DFT results

With DFT-r2SCAN, we obtain for monoclinic BaC2 (barium carbide) in C2/m, monoclinic (using the CaC2 cell parameters) (remark: doubtful: a control may not isolate what it is meant to, or may not be quite as described) an average distance from the Ba site to its 9 nearest neighbors of 2.786 Å.